crystal	system	theory	WBI of the Sn–O bond to the leaving group
intermediate in the aqueous cleavage of the Sn-O bond of Sn(CH3)(OH)2-OSn(OH)2CH3 (a cluster model of a tin-oxo resist) by acetic acid	3 further explicit waters, etchant at 1 mol/L, a path on which the metal first binds the new group; at this point: with the bond whole and a new group other than water on the metal	ωB97M-V/SMD//B3LYP-D4	0.51